DFT results

crystal; symmetry; method; net spin moment [μB per atom]
UPaRb2O6; P4/mmm; r²SCAN; 0.00
RhCo5Mn6; Immm; r²SCAN; 2.04
TcRb2I2Cl4; I4/mmm; r2SCAN+rVV10; 0.00
MgCd2NpO6; P21/c; r²SCAN; 0.10
Tl2GaTiCl6; P-1; r2SCAN+U+rVV10; 0.10
Sc6CuAs2; P-62m; r²SCAN; 0.62
Zn3Co4Nb2; C2/m; r²SCAN; 0.00
C4H8Cl2CuN2O4; C2/c; r2SCAN+rVV10; 0.00
MgCrV(PO4)2F2; P-1; r2SCAN+U; 0.00
LaFeIn; C2/m; r²SCAN; 0.00
AgPd4Mn; C2/m; r²SCAN; 0.00
MnTlCl3; Pnma; r2SCAN+U; 0.00
Y2Te; C2/m; r2SCAN+rVV10; 0.00
Ga2IrNi3Mn2; P-4m2; r²SCAN; 1.19
Cr8MnCu3Se16; R3m; r²SCAN; 0.94
CrMn5O12; C2/m; r2SCAN+U+rVV10; 0.94